Crystal & System & Theory & Remark & Result \\
\hline
M-phase (P21/c) ZrO$_{2}$ ($\bar{1}$11) film with 6 layers of metal ions and vacuum on both sides & bare surfaces, 1 Y_Zr paired with 1 H_i per 44 Å² of cell area, dopants in the surface cation layer & one-shot HSE06 on r²SCAN+rVV10 orbitals and geometries & not checked against measurements & dissolution energy of bixbyite Y$_{2}$O$_{3}$ and H$_{2}$O in the host, releasing monoclinic ZrO$_{2}$ -1.460 eV per Y \\
an As vacancy near the interface of pseudomorphic Al0.25Ga0.75As on GaAs(001) & 2.1 Å into the Al0.25Ga0.75As from interface 1, at a site bonded to 1 Al + 3 Ga & DFT-r2SCAN & one site in one model; a metastable level in HSE06; not converged with the cell's size; the same calculation in HSE06 missed its lab check & defect transition level (0/-1) above E$_{V}$ of GaAs 0.41 eV; defect transition level (-1/-2) above E$_{V}$ of GaAs 0.85 eV; defect transition level (-2/-3) above E$_{V}$ of GaAs 0.82 eV \\